vacancy-ordered double perovskite K2PtBr6 (Fm-3m) (on the lattice of K2PtCl6) was studied in GGA-PBE, where its lowest optical phonon at the zone centre (negative if imaginary) equals -33.93 cm⁻¹. A 2D slab of ZrSSe was studied in GGA-PBEsol, where its lowest optical phonon at the zone centre (negative if imaginary) equals 116.2 cm⁻¹. Within GGA-PBEsol, δ-TiCu (+2.4% uniaxial strain along [100]) is found to have a lowest optical phonon at the zone centre (negative if imaginary) of 202.0 cm⁻¹. trigonal In4TeSe2S (P3m1) was studied in PET-MAD-S 1.6+D3(BJ) (machine-learned potential), where its lowest optical phonon at the zone centre (negative if imaginary) equals 19.55 cm⁻¹. cubic LaAlO3 was studied in PET-OMAD-S (machine-learned potential), where its lowest optical phonon at the zone centre (negative if imaginary) equals 111.4 cm⁻¹. Within GGA-PBE, trigonal indium gallium antimonide InGaSb2 (P3m1) is found to have a lowest optical phonon at the zone centre (negative if imaginary) of 33.40 cm⁻¹. Within r²SCAN, α-Ti (P6_3/mmc) is found to have a lowest optical phonon at the zone centre (negative if imaginary) of 146.7 cm⁻¹. Within SevenNet-l3i5 (machine-learned potential), orthorhombic HfTi2SiO8 (Pmmm) is found to have a lowest optical phonon at the zone centre (negative if imaginary) of -174.9 cm⁻¹. cubic TaAu7 intermetallic (Im-3m) was studied in MACE-MPA-0 (machine-learned potential), where its lowest optical phonon at the zone centre (negative if imaginary) equals -61.01 cm⁻¹. Within SevenNet-l3i5 (machine-learned potential), tetragonal cesium lutetium tin oxide CsLuSn2O6 (I-42m) is found to have a lowest optical phonon at the zone centre (negative if imaginary) of -179.6 cm⁻¹. cubic Cu2AgIn intermetallic (F-43m) was studied in vdW-DF-C09, where its lowest optical phonon at the zone centre (negative if imaginary) equals 136.5 cm⁻¹. Within PET-OMAD-S (machine-learned potential), HfSi2C2Sn (Imm2) is found to have a lowest optical phonon at the zone centre (negative if imaginary) of -57.99 cm⁻¹. Within GGA-PBE, Ba2YNbO6 (Fm-3m) is found to have a lowest optical phonon at the zone centre (negative if imaginary) of -87.72 cm⁻¹, a mean electronic relative permittivity of 4.801, a long-wavelength refractive index (mean over directions) of 2.191 and a birefringence (extraordinary less ordinary index) of 0.000. Within GGA-PBE, SrAs2O6 (P-31m) is found to have a lowest optical phonon at the zone centre (negative if imaginary) of 120.6 cm⁻¹. Within PBE+D3(BJ), monoclinic zirconium chloride ZrCl4 (P2/c) (on the lattice of SnCl4) is found to have a lowest optical phonon at the zone centre (negative if imaginary) of 43.60 cm⁻¹, a mean electronic relative permittivity of 3.415 and a long-wavelength refractive index (mean over directions) of 1.848. In experiments on unstrained AgAlS2 (chalcopyrite, I-42d), the refractive index is 2.3. Within r²SCAN, trigonal silver aluminum sulfide AgAlS2 (P3m1) (+2% uniaxial strain along [1-100]) is found to have a lowest optical phonon at the zone centre (negative if imaginary) of 31.28 cm⁻¹, a mean electronic relative permittivity of 6.774 and a long-wavelength refractive index (mean over directions) of 2.603. monoclinic Ag6S2HCl (C2) was studied in PET-OMat-S (machine-learned potential), where its lowest optical phonon at the zone centre (negative if imaginary) equals -194.9 cm⁻¹. trigonal Ge3Si (P3m1) was studied in PBE+D3(BJ), where its lowest optical phonon at the zone centre (negative if imaginary) equals 53.13 cm⁻¹. rhombohedral HfSi5N8 (R-3m) was studied in SevenNet-l3i5+D3(BJ) (machine-learned potential), where its lowest optical phonon at the zone centre (negative if imaginary) equals 129.0 cm⁻¹. Within GGA-PBE, orthorhombic yttrium scandium indium nitride YSc2In2N5 (Immm) is found to have a lowest optical phonon at the zone centre (negative if imaginary) of 92.77 cm⁻¹. tetragonal barium silver selenide BaAg2Se2 (I4/mmm) was studied in r²SCAN, where its lowest optical phonon at the zone centre (negative if imaginary) equals 47.46 cm⁻¹. cubic lanthanum cadmium sulfide La2CdS4 (Fd-3m) was studied in MACE-MPA-0 (machine-learned potential), where its lowest optical phonon at the zone centre (negative if imaginary) equals 22.81 cm⁻¹. Within PET-OMAD-S+D3(BJ) (machine-learned potential), rhombohedral AsSbSeTe2 (R3m) is found to have a lowest optical phonon at the zone centre (negative if imaginary) of 55.23 cm⁻¹. In2GaAlAs4 (P-4m2) was studied in SevenNet-l3i5 (machine-learned potential), where its lowest optical phonon at the zone centre (negative if imaginary) equals 50.99 cm⁻¹.